Calculated properties

compound	symmetry	functional	remark	energy of mixing from HgSbAs and CdSbAs in the R3m structure [meV/atom]
monoclinic CdHgSb2As2	Pm	HSE06 hybrid DFT	doubtful: it includes the strain energy of another functional's geometry	13.29
rhombohedral CdHg3Sb4As4	R3m	HSE06 hybrid DFT	doubtful: it includes the strain energy of another functional's geometry	14.27